DFT results

[r2SCAN+rVV10] magnesium chloride (0001) grown on dysprosium chloride (001), lattice match 2: ideal work of separation = 0.130 J/m², shortest interfacial contact distance = 3.32 angstrom, interface dipole Δ = 0.0625 eV
[r2SCAN+rVV10] tetragonal yttrium disilicide (101) grown on hexagonal gallium nitride (11-20) (remark: this method failed a lab check: work of separation): ideal work of separation = 2.07 J/m²